Simulation summary

At the TM level, a neutral H interstitial in BaPdSbO6 (space group P312) (27-atom cell) shows a density of states within about 0.4 eV of the Fermi level of 0.547 states/eV per atom.
According to DFT-LDA, LiSiGeAs3 (space group Cc, #9) has a density of states within about 0.4 eV of the Fermi level of 0.116 states/eV per atom.
According to WC, a thallium triiodide(001) slab (space group Pnma, #62) (14.4 Å film) has an electron affinity of 4.22 eV.
According to r²SCAN, CdHg2STe2 (space group Imm2, #44) has a lattice constant a of 4.500 Å, a lattice constant b of 4.508 Å and a lattice constant c of 18.91 Å.
According to BEEF-vdW, the (100) surface of Al5P2As3 (space group C2) (4.4 Å film) (remark: doubtful: the gap is so narrow that the bands may be crossed or inverted) has a calculated band gap of 0.12 eV.
According to r2SCAN+D3(BJ)-ATM, a neutral vacant As site (next to 3 Al and 1 In) in InAl2As3 (space group Cmc21, #36) (36-atom cell, from the pure elements) (remark: doubtful: it includes the strain energy of another functional's geometry) has a formation energy of 4.25 eV.
According to optPBE-vdW, a RhPtGe2(010) slab (space group Pmn21, #31) (5.5 Å film) has a calculated band gap of 0.00 eV.
According to r2SCAN+D3(BJ), Sb at the S position in Mg4STe3 (space group Pmn21, #31) (1 in 4) has a net spin moment of the cell of 1 μB and a largest spin moment on one atom of 0.278 μB.
According to PBEsol+DMFT, HfRuSi (space group Pnma, #62) has a calculated band gap of 0.00 eV.
According to HISS, a (110) film of Ti4IrCu (about 8 Å thick) has a work function of 4.16 eV.
At the PET-OMat-S (machine-learned potential) level, a NiCuIn4(101) slab (space group P4/mmm, #123) (10.7 Å film) shows a surface energy of 0.67 J/m².
According to N12, a neutral Te-on-Hf antisite (3-fold site) in Hf3S4Te2 (space group P-3m1, #164) (36-atom cell) has a density of states within about 0.4 eV of the Fermi level of 0.192 states/eV per atom.